Simulation summary

* regular Hf-O bond near the interface of HfO2/nitrided SiO2 on Si(001), 1.1 Å into the amorphous SiO2 from interface 2, the first interface of SiO2 with HfO2, total charge 0, reaction: Hf-O + HF → Hf-F + H-O: HISS (remark: one path at one site in one model; a doubtful saddle; may include a change elsewhere in the stack; no saddle lies above both ends; not checked against measurements) transition-state energy, E_TS, with the bare neutral site and HF in the gas phase as the energy zero 1.52 eV